First-principles data

| Formula | System | Method | Remark | Mean ionization potential (IP) of the top and bottom surfaces [eV] | χ (mean of both faces) [eV] | Calculated Eg (counting any surface states) [eV] |
|---|---|---|---|---|---|---|
| free-standing (112) slab of tetragonal (P42/nmc) HfO2 with 8 cation layers | ε∥ = -1.5% (biaxial), both faces clean, (hkl) in the 3.6 × 3.6 × 5.2 Å setting | HSE06 on r²SCAN+rVV10 geometries | not checked against measurements; it may have no barrier to the lower form; only metastable; the k-mesh can miss a band edge | 6.90 | 1.85 | 5.0 |